- a-WO3 surface (4.1 OH nm⁻²) representing the native oxide of tungsten, reaction O-[C3H9Si]* + MoCl5 → O-MoCl4* + [C3H9Si]Cl at a full inhibitor layer of (dimethylamino)trimethylsilane (bound by SiMe3(NMe2) + H* → SiC3H9* + C2H7N; 2.7 per nm²), less one molecule per cell,, surface cell area 1.46 nm²: optB88-vdW//r2SCAN+rVV10 (remark: not checked against measurements; an unconfirmed saddle; one patch of a glass that a learned potential made) transition-state energy (relative to the separated reactants) 1.64 eV, activation barrier (from the adsorbed state) 2.64 eV
- B2 ScAl (Pm-3m), single-crystalline, specularity parameter p = 0, average over crystal orientations: r2SCAN + a Boltzmann size-effect model (remark: not checked against measurements; its bulk resistivity comes from a calculation that missed its lab check) square-wire resistivity at 295 K (5 nm wide) 52.6 μΩ cm, square-wire resistivity at 295 K (10 nm wide) 33.3 μΩ cm, square-wire resistivity at 295 K (20 nm wide) 23.5 μΩ cm, square-wire resistivity at 295 K (50 nm wide) 17.8 μΩ cm
- electron-impact fragmentation of HfF4(OH2) gas into the cation HfF3(OH2)⁺ and the atomic anion F⁻: PBE0-D3(BJ)//ωB97X-D3(BJ) (remark: not checked against measurements) thermochemical threshold energy at 0 K 9.75 eV
- TiO2 (anatase, 8 f.u.) with Ti partially replaced by 2 Y and 1 Mo, lowest-energy config. found, stress σ = 0: HSE06 on r2SCAN+rVV10 geometries (remark: the same calculation in r2SCAN+rVV10 missed its lab check; the anatase cell is partly reconstructed; these methods wrongly put other TiO2 phases below rutile) energy relative to the rutile phase -104.1 meV per formula unit
- ZrCp(NMe2)3 adsorbed on β-Si3N4(0001) with 6.0 OH and 6.0 NH per nm², coverage 0.67 per nm², reacted: ZrC11H24N3 (with H from the surface, on O): r2SCAN+rVV10 (remark: not checked against measurements; the surface is metastable, as it has a lower form; other products may be lower) reactive adsorption energy from the gas (negative if exothermic) -1.59 eV
- gas-phase reaction e + TiCl3(NH2) → TiCl2(NH2) + Cl⁺ + 2e: CCSD(T)//ωB97X-D3(BJ) (remark: not checked against measurements; some of this molecule's thresholds have a large triples correction) thermochemical threshold energy at 0 K 17.01 eV
- α-GaN, B_Ga-V_N pair, energetically preferred configuration in each charge state: HSE (remark: not checked against measurements) lowest principal value of the elastic dipole (positive if it expands the crystal) (charge +3, Fermi level at the valence band top) -8.0 eV, middle principal value of the elastic dipole (positive if it expands the crystal) (charge +3, Fermi level at the valence band top) 0.8 eV, highest principal value of the elastic dipole (positive if it expands the crystal) (charge +3, Fermi level at the valence band top) 10.7 eV
- butanal adsorbed on α-cristobalite SiO2(101) with 2.4 OSiMe3 and 2.4 OH per nm², coverage 0.61 per nm², reacted: C5H11O (with CH3 from the surface, on Si): ωB97M-V//r2SCAN+rVV10 (remark: not checked against measurements; one of several forms of this termination; other products may be lower) reactive adsorption energy from the gas (negative if exothermic) -1.96 eV
- Mo(110) (clean surface), I atom (bonded to 3 Mo of the surface) of reacted HI (split into I (on Mo) and H (on Mo)), surface concentration Γ = 0.89 nm⁻²: r2SCAN on r2SCAN+rVV10 geometries (remark: other products may be lower) Bader charge of I (ground state) -0.44 e, Bader charge of I (with the core hole, counting its charge) -0.08 e, adsorbate's gain of Bader electrons with the core hole (which overstates the charge transfer) 0.64
- bare Ru(0001) slab, reaction SiH2(NEt2)2 → SiH2(NEt2)2* (between the inhibitors; SiH2(NEt2)2 = bis(diethylamino)silane) at a full inhibitor layer of (dimethylamino)trimethylsilane (bound by SiMe3(NMe2) → SiC5H14N* + ½ H2; 1.9 per nm²), 1.57 nm² slab cell, gas phase at 10 Pa: transition-state theory on optB88-vdW//r2SCAN+rVV10 (remark: not checked against measurements; from a constrained structure, not a true saddle; the inhibitors move aside, over an unknown barrier; the top may be a constrained point on the way into the layer; with estimated vibrations) log10 of the rate constant of the reaction from the adsorbed state in s⁻¹ (250 °C) 7.8
- gaseous Zr(MeCp)2Me, name: methylbis(methylcyclopentadienyl)zirconium: PBE0-D3(BJ)//ωB97X-D3(BJ) (remark: not checked against measurements) vertical ionization energy 5.55 eV, adiabatic ionization energy 5.54 eV, vertical electron affinity 0.00 eV
- otherwise hydrogen-covered silicon (001)-(2×1) surface, reaction C2H5* → H* + C2H4(g) (β-hydride elimination; the group's β H atom goes to the Si atom that bore the alkyl) at the two atoms of one dimer (Si-C2H5 and Si-H), 2.36 nm² supercell: r2SCAN+rVV10 (remark: not checked against measurements) reaction energy (to the separated products) 1.66 eV, reaction energy (to the adsorbed products, before desorption) 1.53 eV, desorption energy of the gaseous product 0.13 eV
- a-InGaZnO (In:Ga:Zn = 2:3:1), O atom (bonded to 2 In and 2 Ga; 3.84 Å from the defect) at an O vacancy holding one H (charge -1; as H on metal; the missing O was bonded to 1 In and 2 Ga; nearest metals Ga at 1.8 Å, Ga at 1.8 Å, In at 2.1 Å, Ga at 3.6 Å and Ga at 3.6 Å): HSE06 on r2SCAN geometries (remark: such values missed their lab check; a learned potential made the glass; it may ionize in a larger cell; metals trap two of the electrons, and in HSE06 such forms are almost never as stable as charge +1) quadrupole coupling C_Q of ¹⁷O -2.29 MHz
- amorphous Al2O3 with 7.2 OH/nm², H2 adsorbed on a full inhibitor layer of methanethiol (bound by MeSH + OH* → CH3S* + H2O; 4.5 per nm²), surface cell area 1.11 nm²: transition-state theory on optB88-vdW//r2SCAN+rVV10 (remark: r2SCAN+rVV10 missed its lab check on layers' densities and losses; one patch of a glass that a learned potential made; the slab has a lower form) Arrhenius activation energy of molecular desorption (250 °C) 0.04 eV, log10 of the rate constant of molecular desorption in s⁻¹ (150 °C) 12.4, log10 of the rate constant of molecular desorption in s⁻¹ (250 °C) 12.5, log10 of the rate constant of molecular desorption in s⁻¹ (350 °C) 12.5, log10 of the rate constant of molecular desorption in s⁻¹ (450 °C) 12.6
- θ-CuAl2(001), Al-terminated: cyclo[CH2CH2CH2CH2CH2CH2CH2CH2]* → cyclo[CH2CH2CH2CH2CH2CH2CH2CH]* + H*: r2SCAN+rVV10//rev-vdW-DF2 (remark: not checked against measurements) reaction energy (each species adsorbed separately) 0.45 eV
- amorphous HfO2 with 6.7 OH groups/nm², Si atom (bonded to O and 3 C) of intact adsorbed SiMe3(OEt), surface concentration Γ = 0.84 nm⁻²: HSE06 ΔSCF on r2SCAN+rVV10 geometries (remark: not checked against measurements; one small patch, and a learned potential made the glass) core-level Si 2p3/2 binding-energy shift (relative to Si bonded to O and 3 C in gaseous SiMe3(OEt)) -0.41 eV
- the gas-phase dissociation FeCpMe(CO)⁺ → FeMe(CO) + Cp⁺: ωB97M-V//ωB97X-D3(BJ) (remark: not checked against measurements; a ground state's spin is unsure) dissociation energy at 0 K 4.16 eV
- Cu (Fm-3m), substitutional Mg-F pair (both on Cu sites), cell with 108 lattice sites, actual separation 4.25 Å, nominal site separation 4.37 Å, 2 mutual host neighbours: r²SCAN change in the relaxation volume on pairing 0.6 Å³, largest displacement of a host atom 0.06 Å, Bader charge of Mg 1.53 e, shortest Mg-Cu distance 2.56 Å, displacement of Mg off the lattice site 0.01 Å, Bader charge of F -0.75 e
- gas-phase reaction SiH(CH3)3 + CH3OH → Si(CH3)3(OCH3) + H2: PBE0-D3(BJ)//ωB97X-D3(BJ) reaction enthalpy at 298 K -89.7 kJ/mol
- gas-phase dissociative electron attachment e⁻ + RuMeCl → RuCl⁻ + CH3: PBE0-D3(BJ)//ωB97X-D3(BJ) (remark: not checked against measurements; a ground state's spin is unsure) thermochemical threshold energy at 0 K 0.90 eV
- bare (100) face of TiN, reaction GaMe3 → GaMe2* + Me* (GaMe3 = trimethylgallium), 1.16 nm² slab cell, gas phase at 10 Pa: transition-state theory on rev-vdW-DF2//r2SCAN+rVV10 (remark: this method missed its lab check on sticking probabilities; the saddle may be that of another motion; with estimated vibrations) Arrhenius activation energy of the reaction from the adsorbed state (250 °C) 1.27 eV, log10 of the rate constant of the reaction from the adsorbed state in s⁻¹ (250 °C) 1.2, log10 of the reverse rate constant in s⁻¹ (250 °C) 7.2, log10 of the forward rate per site in s⁻¹, ignoring the reverse reaction (250 °C) -2.6
- beryllium-doped HfO2 in the polar Pca2_1 phase, Be on 3.12% of cation sites with compensating V_O on 1.56% of O sites, zero external stress, one special quasi-random Hf31BeO63 cell, domain-wall-free switching with interchange of the spacer and polar layers: DFT-LDA (remark: not checked against measurements; another path to the same state is lower) switching barrier 132.6 meV per formula unit
- MFM capacitor at 0 V (ferroelectric: Pca21 Hf0.5Zr0.5O2 (001), both electrodes: Si-terminated CoSi2 (001)), 10 cation planes thick, ordered alloy, fluorite-type CoSi2 strained to fit the film, abrupt single-domain model, polarization counted from cubic fluorite, at the interface that the polarization points toward: r2SCAN+rVV10 (remark: not checked against measurements; the electrode is strained by up to 5.1%) areal density of contacts from the film's O to the electrode's Si 7.6 per nm², shortest length of contacts from the film's O to the electrode's Si 1.73 Å, mean length of contacts from the film's O to the electrode's Si 1.73 Å, areal density of contacts from the film's Hf to the electrode's Si 15.1 per nm², shortest length of contacts from the film's Hf to the electrode's Si 2.82 Å, mean length of contacts from the film's Hf to the electrode's Si 2.96 Å
- gas-phase negative ion formation via e⁻ + ZrH3 → ZrH2 + H⁻: CCSD(T)//ωB97X-D3(BJ) (remark: not checked against measurements) thermochemical threshold energy at 0 K 2.43 eV
- otherwise H-covered 4H-SiC(0001), reaction C3H8(g) → CH(CH3)2* + H* (dissociative adsorption) at two neighbouring top atoms (bare Si and bare Si), 0.98 nm² cell: rev-vdW-DF2//r2SCAN+rVV10 (remark: r2SCAN+rVV10 missed its lab check on barriers; a higher saddle may lie on the way; a spin crossing wasn't calculated; its electronic state is in doubt) transition-state energy (relative to the separated reactants) 0.38 eV
- low-density a-InGaZnO4 (ρ = 5.24 g/cm³), nearest metal to an H on metal at an O vacancy holding one H (charge -1; with two electrons trapped on metals): LAK ΔSCF on r2SCAN geometries (remark: not checked against measurements; a learned potential made the glass; some sites may ionize in a larger cell; most sites are probably less stable than at charge +1) scatter (1σ) of the core-level Zn 2p binding-energy shift (over 8 sites where that is Zn) 0.38 eV
- tetragonal BaTiO3(001) film (space group P4mm) between two short-circuited SrO-terminated SrRuO3(001) electrodes, 17 cation planes thick, ending in TiO2, cubic perovskite SrRuO3 strained to fit the film, abrupt single-domain model, planes counted from the interface that the polarization points away from: r2SCAN+rVV10 (remark: not checked against measurements) density of states at the Fermi level in cation plane 7 5e-06 per eV per cation, density of states at the Fermi level in cation plane 8 8.2e-08 per eV per cation, density of states at the Fermi level in cation plane 9 2.2e-06 per eV per cation, density of states at the Fermi level in cation plane 10 1.1e-07 per eV per cation, density of states at the Fermi level in cation plane 11 1.8e-05 per eV per cation, density of states at the Fermi level in cation plane 12 1.6e-06 per eV per cation
- gaseous GeBr⁻, triplet, anion of: bromogermylidyne radical: ωB97X-D3(BJ) Ge-Br distance 2.495 Å
- V_O defect in the interface region of a-ZrO2 on a-Al2O3, 1.1 Å from interface 2 in a-Al2O3, coordinated by 2 Al and 1 Zr: HISS (remark: one site in one model; a lower structure may be missing; the same calculation in HSE06 missed its lab check) effective correlation energy U (charge +1) -0.50 eV
- amorphous gallium zinc oxide (5:1 Ga:Zn) with one O replaced by F, O site originally coordinated by two Ga at 1.81 and 1.84 Å and one Zn at 2.08 Å: HISS (remark: a learned potential made the glass; not checked against measurements; one site in one model) reaction energy of filling the O vacancy (negative if favourable) (from ½F2, charge 0 when empty and +1 when filled, Fermi level at the conduction band minimum) -3.22 eV, reaction energy of filling the O vacancy (negative if favourable) (from ½F2, charge +2 when empty and +1 when filled, Fermi level at the conduction band minimum) -5.01 eV
- R3m InGaZnO4 with Al substituted for 6.25% of the In atoms (7.7×10²⁰ cm⁻³), host crystal with unmixed Ga and Zn layers at its undoped r2SCAN lattice constants, regularly spaced neutral dopants, without spin-orbit effects: LAK on r2SCAN geometries (remark: not checked against measurements) shift of the valence band edge on doping (aligned at the host's cores) 0.005 eV, spectral weight kept by the valence band edge 98 %, share of the valence band edge on Al 0.0 %, shift of the conduction band edge on doping (aligned at the host's cores) 0.006 eV, spectral weight kept by the conduction band edge 100 %, share of the conduction band edge on Al 0.6 %
- surface-bound SiClF3 on silicon-terminated tetragonal MoSi2(112): rev-vdW-DF2 zero-point energy change on adsorption 0.02 eV, net Bader charge on the adsorbate -0.05 e, work function change on adsorption (one adsorbate per 1.24 nm²) 0.04 eV, highest harmonic wavenumber of the adsorbate 960 cm-1